KMgAs in P4/nmm / QSGW with the vertex / QP energy gap at the vertex-corrected QSGW level: 2.47 eV / Eg^dir (QSGW + vertex): 2.51 eV